{"formula": "quartz-type GeO2", "case": "pair made of oxygen-site fluorine and germanium-site yttrium", "xc": "r2SCAN", "donor level (+/0) above Ev [eV]": 0.44, "transition level (0/2-) above Ev [eV]": 4.15}
{"formula": "NaS7SiSm3", "sg": "P6_3", "case": "(11-20) slab, a half-occupied layer of Na2Si2S2 termination above 2 S, from the bulk band edges", "xc": "HSE06", "remark": "4f levels left out", "E_vac − E_VBM [eV]": 6.2}